{"compound": "gas-phase dissociation BBr3(py)⁺ → BBr3⁺ + pyridine", "system": "py: pyridine", "method": "ωB97M-V//ωB97X-D3(BJ)", "remark": "not checked against measurements", "dissociation energy (T = 0 K) [eV]": 2.93}